When In(B) in hexagonal TiB2 (P6/mmm) is calculated with r2SCAN, the Bader charge on In is -0.49 e, the local magnetic moment on In is 0 μB, the relaxation volume is 19.5 Å³, the shortest In-B interatomic distance is 2.03 Å and the shortest In-Ti interatomic distance is 2.52 Å.
We ran r2SCAN on In diffusion via vacancies in tetragonal Ru2Al3 (I4/mmm) (replacing aluminum, with an aluminum-site vacancy as its partner) and found that its QTAIM (Bader) net atomic charge of In at the saddle point is -0.06 e, its In magnetic moment at the saddle point is 0 μB, its defect relaxation volume in the saddle-point configuration is 1.2 Å³, its shortest In-Ru interatomic distance at the saddle point is 2.62 Å and its shortest In-Al interatomic distance at the saddle point is 2.63 Å.
We ran r2SCAN on In interstitial migration in orthorhombic RhSi (Pnma) (b is the shortest and c the longest lattice vector) and found that its net atomic charge of In from Bader analysis, lowest-energy state is 0.72 e, its m_In, lowest-energy state is 0 μB, its defect relaxation volume in the ground state is 23.5 Å³, its nearest indium-rhodium separation in the lowest-energy state is 2.58 Å and its nearest indium-silicon separation in the lowest-energy state is 2.74 Å.
When In_i in amorphous Ga2O3 (charge state q = +3, arithmetic mean over cells) is calculated with r2SCAN (remark: a learned potential made the glass), the Q_Bader(In) at the saddle point of the migration path is 1.90 e, the total spin magnetic moment at the top of the migration barrier is 0.0 μB, the distance from In to its nearest atom at the transition state of migration is 1.97 Å and the host strain energy at the saddle point of the hop is 6.42 eV.
When In diffusion via vacancies in cubic HfC (Fm-3m) (replacing hafnium, with a hafnium-site vacancy as its partner) is calculated with r2SCAN, the net atomic charge of In from Bader analysis, lowest-energy state is 1.00 e, the m_In, lowest-energy state is 0 μB, the defect relaxation volume in the ground state is 3.9 Å³ and the nearest indium-carbon separation in the lowest-energy state is 2.37 Å.
When a nearest-neighbor In(Ge)–P(Ge) pair in Ge (at the measured lattice, charge 0, atom: In with 1 P at 2.56 Å and 3 Ge at 2.56 Å, part of the defect) is calculated with r2SCAN, the net Bader charge on In in the ground state is 0.51 e.
When a surface In atom (bonded to 2 P, and to N of the adsorbate; 0.7 Å below the adsorbate-free surface's top heavy atom) beside reacted NF3 (split into N (on In and P), 2 × F (on P) and F (on In)) on bare InP(110) surface (adsorbed at a surface density of 0.68 × 10¹⁴ per cm²) is calculated with r2SCAN on r2SCAN+rVV10 geometries (remark: other products may be lower), the net Bader charge of the indium atom in the ground state is 1.11 e and the Bader charge on In in the core-hole state, including the charge of the hole is 1.26 e.
When an In atom (in C2H6In; bonded to 2 C, and to 2 N of the surface) of the adsorbed product of the step N-H* + InMe3 → N-InMe2* + CH4 on (111) face of TiN with NH filling all positions of the missing next nitrogen layer (adsorbed at a surface density of 1.08 × 10¹⁴ per cm²) is calculated with r2SCAN on r2SCAN+rVV10 geometries (remark: an idealized termination; the product may have lower forms; the hole is probably overscreened in this small cell), the Bader charge on In in the core-hole state, including the charge of the hole is 1.66 e and the change in adsorbate Bader electron population from the ground state to the core-hole state (overestimates electron transfer) is 0.59.
When In migration by the interstitial mechanism in Nb4N3 (I4/mmm) is calculated with r2SCAN, the net atomic charge of In from Bader analysis, lowest-energy state is -0.51 e, the m_In, lowest-energy state is 0 μB, the defect relaxation volume in the ground state is 20.4 Å³, the nearest indium-niobium separation in the lowest-energy state is 2.49 Å and the nearest indium-nitrogen separation in the lowest-energy state is 3.04 Å.
When In_i in amorphous La2O3 (q = +1, average of the lowest-energy sites of the cells) is calculated with r2SCAN (remark: a learned potential made the glass), the Bader charge of In is 0.66 e and the spin moment of the whole cell (N↑ − N↓) is 0.0 μB.
We ran r2SCAN on In migration by the vacancy mechanism in Re (P63/mmc) (on Re's site, paired with a vacancy of Re) and found that its QTAIM (Bader) net atomic charge of In at the saddle point is 0.36 e, its In magnetic moment at the saddle point is 0 μB, its defect relaxation volume in the saddle-point configuration is 1.2 Å³ and its shortest In-Re interatomic distance at the saddle point is 2.77 Å.
We ran r2SCAN on r2SCAN+rVV10 geometries on an In atom (bonded to 3 Cl, and to O of the surface) of intact adsorbed InCl3 on α-quartz SiO2(0001) with 9.7 geminal silanols per nm² (coverage 0.70 per nm²) and found that its net Bader charge of the indium atom in the ground state is 1.68 e, its Bader charge on In in the core-hole state, including the charge of the hole is 2.08 e and its change in adsorbate Bader electron population from the ground state to the core-hole state (overestimates electron transfer) is 0.12.